First-principles data

Task: estimate the PBEsol result for Ca2EuZn2Ga (space group I4/mmm).
Answer: energy of mixing ΔE$_{mix}$ (reference states: Ca$_3$Zn$_2$Ga and Eu$_3$Zn$_2$Ga, both in space group P4/mmm) -8.446 meV/atom, Poisson's ratio from the Hill-averaged bulk and shear moduli 0.231, polycrystalline P-wave velocity 3.869 km/s, isotropic aggregate V$_S$ 2.289 km/s and Debye temperature (elastic) 262.5 K